Calculations on CuNbOF4 [C2] with r2SCAN meta-GGA yield a net magnetic moment μ of 0.00 μB per atom.